Ca2 N3 P1 Sn1 Ti1 [Pm, monoclinic], biaxially strained by -2.4% in the (001) plane; PET-OMAD-S (machine-learned potential); energy relative to the unstrained structure: 11.58 meV per atom; half-trace of the in-plane stress tensor (compression negative): -5.370 GPa
Ca3Au2AgAl3 [P-62m]; PBEsol; mean atomic volume: 21.0 Å3/atom
Fe1 Mn1 Ti2 [Pm-3m, cubic]; PET-OMat-S (machine-learned potential); formation energy from the elements: -0.37 eV atom⁻¹
In1 Ir7 [Fm-3m, cubic]; r2SCAN; mean atomic volume: 14.8 Å3/atom
GeBr4 [I-42m]; rVV10 (remark: doubtful); average electron effective mass: 0.61 mₑ
Mg2 S1 Sn2 Te3 [P4mm, tetragonal]; r2SCAN; computed electronic band gap: 0.22 eV
K4 O4 Th1 [C2/m, monoclinic]; r2SCAN; incompressibility: 31 GPa
NbMo2SiC4 [P3m1], P3m1 order with 30% unlike pairs; PBEsol; computed electronic band gap: 0.00 eV